Simulation summary

Compound & Space group & Case & Theory & Remark & A_iso(¹¹⁵In) [MHz] & ¹¹⁵In dipolar hyperfine coupling T (A∥ = A_iso + 2T) [MHz] \\
\hline
bixbyite indium(III) oxide & Ia-3, no. 206 & N_O–F_O pair, charge +1, spin 1/2, about C1 symmetry, nucleus: In with 5 O at 2.09 to 2.21 Å and 1 N at 2.54 Å, 2.54 Å from the atom with the most spin & HSE & the isotropic part lacks core polarization & -191 & 12.7 \\
InGaZnO4 & P2/m & vacancy of Zn, Ga and Zn ordered in rows, charge -1, spin 1/2, about Cs symmetry, nucleus: In with 6 O at 2.13 to 2.21 Å, 2.2 Å from the atom with the most spin & DD-PBE0 on HSE06 geometries & this charge is never the stable one; the isotropic part lacks core polarization & -135 & -0.73 \\